DFT results

Zn at the Σ19 (116)[1-10] symmetric tilt grain boundary in bcc Mo, one solute atom per 0.61 nm² by RPBE (remark: only its sign in r2SCAN was checked against measurements) → Rice-Wang embrittlement energy per solute atom, signed negative for embrittlers and positive for cohesion enhancers, solute not redistributed after cleavage -0.88 eV